Within rVV10, Sb3AsO2S4 in Cm, monoclinic (remark: doubtful: the cell and its end members may not have kept one structure) is found to have an excess enthalpy over a mechanical mixture of Cmc21 As2OS2 and Cmc21 Sb2OS2 of 6.940 meV atom⁻¹.